First-principles data

Crystal	Space group	System	Theory	Result
CaPt$_{2}$Si	P6$_{2}$22, hexagonal	(20-21) surface	DFT (r2SCAN)	specific surface energy 1.39 J/m2
Fe$_{2}$BiO	I4$_{1}$/amd, tetragonal	-	hybrid DFT (HSE06)	calculated bandgap 0.00 eV
Li3N	P6/mmm	-	derived from r²SCAN and from AFQMC on cohesion (with the RPA's size correction)	cohesive energy density (CED) by auxiliary-field QMC 0.265 eV/Å³
NaCu(SO$_{4}$)F	C2/c, monoclinic	-	r²SCAN+U	K$_{0}$ 58 GPa